1. SbB3P2As2 (P3m1): rev-vdW-DF2 theoretical band gap 0.0 eV
2. Nb2B (R-3m), constrained to the Zr2B lattice: r²SCAN theoretical band gap 0.0 eV
3. InAl3Bi4 (Cm), constrained to the InAl3Sb4 lattice: GGA-PBEsol theoretical band gap 0.0 eV
4. BeCd3S2Se2 (R3m): HISS theoretical band gap 0.9 eV